crystal & symmetry & method & lowest optical phonon at the zone centre (negative if imaginary) [cm⁻¹] \\
\hline
orthorhombic In$_3$AlAs$_2$Bi$_2$ & Fmm2 & PET-OMAD-S (machine-learned potential) & 34.36 \\